Simulation summary

- α-Ga2O3 (R-3c) with Ce at 6.25% of the Ga positions and a dopant density of 2.6 × 10²¹ /cm³, periodic dopants in the neutral charge state, lattice vectors of the r2SCAN-relaxed undoped host, spin-orbit effects omitted: LAK on r2SCAN geometries (remark: not checked against measurements; dopant states pin the Fermi level, so the carrier count is an estimate) mean energy of the third-lowest majority-spin Ce f level in the conduction band (above the valence band edge) 6.52 eV, bottom of the third-lowest majority-spin Ce f level in the conduction band (above the valence band edge) 6.41 eV, top of the third-lowest majority-spin Ce f level in the conduction band (above the valence band edge) 6.66 eV, filling of the third-lowest majority-spin Ce f level in the conduction band 0.0 %, share on Ce of the third-lowest majority-spin Ce f level in the conduction band 91 %